DFT results

When In substituting for Ir in Ba2IrO4 (space group I4/mmm) (1 in 5) is calculated with LDA, the average DOS within approximately ±0.4 eV of the Fermi level is 0.423 states/eV per atom.

When Sb substituting for P in V5P3 (space group P63/mcm) (1 in 12) is calculated with r2SCAN, the ΔE_sub is 3.42 eV.

When a substitutional Br impurity at the Te site (Br_Te) (site 1 of 3) in a sheet of Pt₄S₂Se₃Te₃ (1 in 6) is calculated with HSE06+D3(BJ) (remark: doubtful), the workfunction is 4.18 eV.

When a neutral Sn-site vacancy (V_Sn) (site 3 of 3) in Pb₄S₄Se₃Sn₃ (space group Cm, no. 8) (42-atom cell, from the pure elements) is calculated with PET-OMAD-S (machine-learned potential), the formation enthalpy is 0.78 eV.

We ran PBEsol on the (001) surface of Ti2Co (space group I4/mmm) (9.5 Å film) (remark: doubtful) and found that its largest on-site spin moment is 0.000 μ_B and its spin polarisation of the electronic states near the Fermi level is 1.23 %.

We ran r2SCAN on CaSe₃Sn₂ (space group C2/m, no. 12) and found that its a is 7.349 Å, its lattice parameter b is 12.80 Å, its c-axis lattice parameter is 4.249 Å, its volumetric mass density is 5.236 g/cc, its mean nearest-neighbour distance is 2.988 Å and its conventional-cell β is 125.3 degrees.

When Ca₂Pt₂Sn (space group Immm, no. 71) is calculated with PBEsol, the lowest ω_opt(Γ) (< 0 if imaginary) is 71.62 cm⁻¹.

We ran HSE06 on Ca₂O₈Ru₃ (space group C2/m, no. 12) (remark: doubtful) and found that its calculated VBM–CBM gap is 0.56 eV.

We ran PBEsol on Zn3Al3Ga2 (space group R-3m) (remark: doubtful) and found that its C11 is 66.13 GPa, its C13 is 88.09 GPa, its C33 is 94.40 GPa and its C44 is 14.26 GPa.

When As₃Cu₂SbSn₂ (space group C2, no. 5) is calculated with PET-OMat-S (machine-learned potential), the volume per atom is 25.9 Å³/atom.

We ran HSE06 on the (101̄0) face of AlMgZr (space group P6̄2m, no. 189) (20.4 Å film) and found that its calculated VBM–CBM gap is 0.00 eV.

We ran HSE06 on the (100) face of MoSi₂Ta₂ (space group P4/mbm, no. 127) (6.5 Å film) and found that its calculated VBM–CBM gap is 0.28 eV.